Formula  Symmetry  Method  Theoretical band gap [eV]  experiment
Ta<sub>2</sub>O<sub>5</sub>  C2  HSE06  3.89  Ta2O5 (phase not stated): band gap = 4.0 eV
BaAl<sub>4</sub>Te<sub>7</sub>  Pmn2<sub>1</sub>  HSE06  2.38  -
Cu<sub>2</sub>FeGaTe<sub>4</sub>  P-4m2  HSE06  0.80  -
Rb<sub>2</sub>HfBr<sub>6</sub>  P-3m1  HSE06  4.26  -